Calculated properties

Task: estimate the r2SCAN+rVV10 result for initially unpassivated InP(110) with iodine adsorbed to an areal density of 2.7 atoms/nm² (periodic surface cell, 1.47 nm² in area) (remark: a rebuilt layer, which a real surface needn't reach; from a provisional projection).
Answer: mean ICOHP of the intact back bonds to P before the modification (surface In bonded to 1 I of the added atoms) -4.62 eV and mean ICOHP of the intact back bonds to P after the modification (surface In bonded to 1 I of the added atoms) -4.57 eV